Calculated properties

Hf3TiN2 [Amm2], (010) surface, 3.7 Å film by revPBE (remark: doubtful: it includes the strain energy of another functional's geometry) -> specific surface energy 2.33 J m-2
GeSiC (010) surface [C2/m], thickness t = 3.4 Å by LDA (remark: doubtful: it includes the strain energy of another functional's geometry) -> specific surface energy 1.38 J m-2
BaNi₂As₂ (barium nickel arsenide) [C2/m], (001)-oriented surface, thickness t = 7.8 Å by PET-OMat-S (machine-learned potential) -> specific surface energy 0.48 J m-2
HfNbO₄ (hafnium niobium oxide) [I4₁/a], (001)-oriented surface, thickness t = 7.8 Å by CHGNet 0.3.0 (machine-learned potential) -> specific surface energy 0.55 J m-2
intermetallic Nb₂WMo₂ (0001) surface [R-3m], thickness t = 13.8 Å by r²SCAN (remark: doubtful: it includes the strain energy of another functional's geometry) -> specific surface energy 3.44 J m-2
intermetallic Zr₂IrAuSn₂ (11-20) surface [R3m], thickness t = 9.0 Å by PBEsol -> specific surface energy 1.85 J m-2
L12 PtCu₃ (111) surface, thickness t = 6.5 Å by WC (remark: doubtful: it includes the strain energy of another functional's geometry) -> specific surface energy 1.81 J m-2
Ag [Fm-3m], (111) surface, 4.8 Å film by PET-OMAD-S (machine-learned potential) -> specific surface energy 0.98 J m-2; vs observed: Ag (Fm-3m): mean surface energy = 1.14 J/m² (crystal-vapor)
MoGeSi (110) surface [I4mm], thickness t = 9.3 Å by PBEsol (remark: doubtful: it includes the strain energy of another functional's geometry) -> specific surface energy 2.22 J m-2
CoCu3 [C2/c], (001) surface, 7.0 Å film by MACE-MPA-0 (machine-learned potential) -> specific surface energy 1.59 J m-2
orthorhombic bismuth fluoride (100) surface, thickness t = 9.8 Å by PBE -> specific surface energy 0.46 J m-2
B20 nickel monosilicide (001) surface [P2₁3], thickness t = 6.8 Å by SevenNet-0 (machine-learned potential) -> specific surface energy 0.69 J m-2
hcp nickel (0001) surface, thickness t = 22.1 Å by PBEsol -> specific surface energy 2.24 J m-2; vs observed: Ni (Fm-3m): mean surface energy = 1.81 J/m² (solid at melting point)
intermetallic Ni₃Sn₄ (001) surface [C2/m], thickness t = 15.3 Å by MACE-MPA-0 (machine-learned potential) -> specific surface energy 0.84 J m-2
LiFeP (lithium iron phosphide) [P4/nmm], (100)-oriented surface, thickness t = 9.2 Å by WC (remark: doubtful: it includes the strain energy of another functional's geometry) -> specific surface energy 1.83 J m-2
α-SnS [Pnma], (110) surface, 3.8 Å film by MS2 -> specific surface energy 0.29 J m-2
intermetallic Ti₂Cu (100) surface [I4/mmm], thickness t = 7.2 Å by vdW-DF-C09 (remark: doubtful: it includes the strain energy of another functional's geometry) -> specific surface energy 2.73 J m-2
intermetallic CuSn₄ (110) surface [Ccce], thickness t = 8.3 Å by PET-MAD-S 1.6 (machine-learned potential) (remark: doubtful) -> specific surface energy 0.51 J m-2
RbO (rubidium oxide) [Immm], (100)-oriented surface, thickness t = 6.2 Å by r²SCAN -> specific surface energy 0.48 J m-2
In2Bi [P63/mmc], (11-20) surface, 10.8 Å film by PBE (remark: doubtful: it includes the strain energy of another functional's geometry) -> specific surface energy 0.25 J m-2
CuNbO₃ (copper niobium oxide) [R-3c], (11-20)-oriented surface, thickness t = 7.7 Å by PBE (remark: doubtful: it includes the strain energy of another functional's geometry) -> specific surface energy 0.73 J m-2
intermetallic MoRu (11-20) surface [P-6m2], thickness t = 5.5 Å by PBE -> specific surface energy 2.64 J m-2
CrPd₃Co₂O₆ (chromium palladium cobalt oxide) [C2/m], (010)-oriented surface, thickness t = 12.8 Å by r²SCAN (remark: doubtful: it includes the strain energy of another functional's geometry) -> specific surface energy 1.54 J m-2
ordered Mg₀.₅Zn₀.₅O (010) surface [Cmmm], thickness t = 11.8 Å by PBEsol (remark: doubtful: it includes the strain energy of another functional's geometry) -> specific surface energy 3.32 J m-2